Simulation summary

the first transition state in the aqueous cleavage of the Sn-O bond of Sn(OH)3-OSn(OH)2CH3 (a cluster model of a tin-oxo resist) by HF, 3 further explicit waters, etchant at 1 mol/L, a path on which the metal first binds the new group; at this point: Sn-F forms and H transfer
functional: ωB97M-V/SMD//B3LYP-D4
Wiberg bond index (WBI) for the Sn-O bond to the departing group: 0.38
central Sn atomic charge (IAO): 1.97 e
IAO atomic charge on the departing O atom: -0.84 e
WBI(Sn–F, forming): 0.04

first transition state for Sn–O bond cleavage in SnF3-OSn(OH)3 (SnO2 cluster model) by HCl in water, 3 further explicit waters, etchant at 1 mol/L, its parts already together, a path on which the metal first binds the new group; at this point: Sn-Cl forms
functional: ωB97M-V/SMD//B3LYP-D4
Wiberg bond index (WBI) for the Sn-O bond to the departing group: 0.42
central Sn atomic charge (IAO): 2.11 e
IAO atomic charge on the departing O atom: -0.84 e
WBI(Sn–Cl, forming): 0.09

first intermediate in the aqueous cleavage of the Sn-O bond of Sn(CH3)(OH)2-OSn(OH)2CH3 (a cluster model of a tin-oxo resist) by H2O2 (keeping its O-O bond), 3 further explicit waters, etchant at 1 mol/L, a path on which the metal first binds the new group; at this point: with the bond whole and a new group other than water on the metal
functional: ωB97M-V/SMD//B3LYP-D4
Wiberg bond index (WBI) for the Sn-O bond to the departing group: 0.36
IAO atomic charge on the departing O atom: -0.86 e

first transition state for Sn–O bond cleavage in Sn(OH)3-OSn(OH)3 (SnO2 cluster model) by H3PO4 in water, 2 further explicit waters, etchant at 1 mol/L, a path on which the metal first binds the new group; at this point: Sn-O forms and H transfer
functional: ωB97M-V/SMD//B3LYP-D4
Wiberg bond index (WBI) for the Sn-O bond to the departing group: 0.47
central Sn atomic charge (IAO): 2.01 e
IAO atomic charge on the departing O atom: -0.84 e

first intermediate in the aqueous cleavage of the Sn-O bond of Sn(CH3)(OH)2-OSn(OH)2CH3 (a cluster model of a tin-oxo resist) by HF2⁻, 3 further explicit waters, etchant at 1 mol/L, a path on which the metal first binds the new group; at this point: with the bond whole and a new group other than water on the metal
functional: ωB97M-V/SMD//B3LYP-D4
Wiberg bond index (WBI) for the Sn-O bond to the departing group: 0.34
IAO atomic charge on the departing O atom: -0.89 e
Wiberg bond index (WBI) for the new Sn-F bond: 0.42